{"formula": "strontium trisulfide (SrS3)", "sg": "P-42_1m", "case": "(100) slab, d_slab = 13.3 Å", "xc": "DFT (PBEsol)", "γ_surf [J/m²]": 0.43}
{"formula": "Ru3Nb", "sg": "I4/mmm", "case": "(100) slab, d_slab = 7.7 Å", "xc": "DFT (LDA)", "remark": "doubtful: it includes the strain energy of another functional's geometry", "γ_surf [J/m²]": 3.15}
{"formula": "Ni2W", "sg": "Immm", "case": "(110) slab, d_slab = 10.6 Å", "xc": "HISS", "remark": "doubtful: it includes the strain energy of another functional's geometry", "γ_surf [J/m²]": 2.87}
{"formula": "Pd2SrSb", "sg": "Pnma", "case": "(100) slab, d_slab = 11.6 Å", "xc": "DFT (PBEsol)", "γ_surf [J/m²]": 1.07}
{"formula": "Mo4V", "sg": "C2/m", "case": "(010) slab, d_slab = 4.4 Å", "xc": "DFT (PBEsol)", "γ_surf [J/m²]": 3.08}
{"formula": "CoZr2Ge", "sg": "P2_1/m", "case": "(001) slab, d_slab = 6.9 Å", "xc": "r²SCAN+rVV10", "γ_surf [J/m²]": 2.00}
{"formula": "Al3Pt2Sr2", "sg": "C2/m", "case": "(001) slab, d_slab = 12.9 Å", "xc": "r²SCAN+SOC", "remark": "doubtful: it includes the strain energy of another functional's geometry", "γ_surf [J/m²]": 1.05}
{"formula": "PtRu3GeSi3", "sg": "P4mm", "case": "(110) slab, d_slab = 10.6 Å", "xc": "DFT (r2SCAN)", "γ_surf [J/m²]": 0.86}
{"formula": "D019 InNi3", "case": "(0001) slab, d_slab = 4.2 Å", "xc": "DFT (r2SCAN)", "γ_surf [J/m²]": 1.50}
{"formula": "Ag3Ba2Se2S2", "sg": "I4/mmm", "case": "(100) slab, d_slab = 7.1 Å", "xc": "SevenNet-l3i5 (machine-learned potential)", "γ_surf [J/m²]": 0.28}
{"formula": "Au2Pt", "sg": "P-3m1", "case": "(10-10) slab, d_slab = 12.2 Å", "xc": "DFT (r2SCAN)", "γ_surf [J/m²]": 1.22}
{"formula": "titanium orthosilicate (TiSiO4)", "sg": "P-42_1m", "case": "(100) slab, d_slab = 8.7 Å", "xc": "TM", "remark": "doubtful: it includes the strain energy of another functional's geometry", "γ_surf [J/m²]": 1.08}
{"formula": "francium astatide (FrAt)", "sg": "Pm-3m", "case": "(110) slab, d_slab = 13.2 Å", "xc": "hybrid DFT (HSE06)", "γ_surf [J/m²]": 0.10}
{"formula": "AlAgAu4Mg2", "sg": "R-3m", "case": "(11-20) slab, d_slab = 9.1 Å", "xc": "PET-MAD-S 1.6 (machine-learned potential)", "γ_surf [J/m²]": 0.94}
{"formula": "AlNbO4", "sg": "P2/c", "case": "(001) surface, 7.3 Å film", "xc": "HSE03", "remark": "doubtful: it includes the strain energy of another functional's geometry", "γ_surf [J/m²]": 1.48}
{"formula": "Ni3In4", "sg": "C2/m", "case": "(110) surface, 7.8 Å film", "xc": "HISS", "remark": "doubtful: it includes the strain energy of another functional's geometry", "γ_surf [J/m²]": 1.19}
{"formula": "L12 Rh3V", "case": "(311) slab, d_slab = 5.7 Å", "xc": "HSE12s", "remark": "doubtful: it includes the strain energy of another functional's geometry", "γ_surf [J/m²]": 2.80}
{"formula": "vanadium mononitride (VN)", "sg": "I4_1md", "case": "(110) slab, d_slab = 6.6 Å", "xc": "DFT (r2SCAN)", "γ_surf [J/m²]": 3.30}
{"formula": "BiBa2KO5", "sg": "Immm", "case": "(010) slab, d_slab = 12.9 Å", "xc": "MACE-MPA-0 (machine-learned potential)", "γ_surf [J/m²]": 0.59}
{"formula": "Ag3Te2", "sg": "P-421m", "case": "(001) surface, 10.2 Å film", "xc": "MS-B86bl", "remark": "doubtful: it includes the strain energy of another functional's geometry", "γ_surf [J/m²]": 0.15}
{"formula": "LiSrBi", "sg": "Pnma", "case": "(100) surface, 12.1 Å film", "xc": "WC", "remark": "doubtful: it includes the strain energy of another functional's geometry", "γ_surf [J/m²]": 0.85}
{"formula": "rock-salt indium(III) arsenide", "sg": "Fm-3m", "case": "(001) slab, d_slab = 11.3 Å", "xc": "DFT (PBEsol)", "γ_surf [J/m²]": 0.38, "experiment": "InAs (F-43m): surface energy 0.43 J/m² (single crystal, (110) face, indentation)"}
{"formula": "In2AuCoSb2", "sg": "R-3m", "case": "(11-20) surface, 6.7 Å film", "xc": "DFT (PBEsol)", "γ_surf [J/m²]": 0.77}
{"formula": "Ni3PtCo4", "sg": "R3m", "case": "(11-20) slab, d_slab = 3.8 Å", "xc": "MACE-MPA-0 (machine-learned potential)", "γ_surf [J/m²]": 2.30}
{"formula": "BaRhIrSn2", "sg": "P4/nmm", "case": "(100) surface, 9.2 Å film", "xc": "DFT (PBEsol)", "γ_surf [J/m²]": 0.96}
{"formula": "Fe2HfF8", "sg": "I-42m", "case": "(110) surface, 10.4 Å film", "xc": "r²SCAN+rVV10", "γ_surf [J/m²]": 1.02}
{"formula": "TaYGe", "sg": "P4/nmm", "case": "(100) slab, d_slab = 6.0 Å", "xc": "DFT (r2SCAN)", "γ_surf [J/m²]": 1.95}
{"formula": "dichromium boride (Cr2B)", "sg": "Fddd", "case": "(010) slab, d_slab = 5.5 Å", "xc": "hybrid DFT (HSE06)", "remark": "doubtful: it includes the strain energy of another functional's geometry", "γ_surf [J/m²]": 3.81}
{"formula": "Sn2CaSe3", "sg": "C2/m", "case": "(010) slab, d_slab = 6.3 Å", "xc": "DFT (PBEsol)", "γ_surf [J/m²]": 0.65}
{"formula": "Sc4STe5", "sg": "C2/m", "case": "(010) slab, d_slab = 7.8 Å", "xc": "DFT (PBEsol)", "γ_surf [J/m²]": 0.60}
{"formula": "Zr2PtGe2", "sg": "C2/m", "case": "(001) surface, 17.4 Å film", "xc": "DFT (r2SCAN)", "γ_surf [J/m²]": 1.77}
{"formula": "Al3Ni3PtCo", "sg": "P4mm", "case": "(110) slab, d_slab = 6.0 Å", "xc": "PET-OMat-S (machine-learned potential)", "γ_surf [J/m²]": 1.76}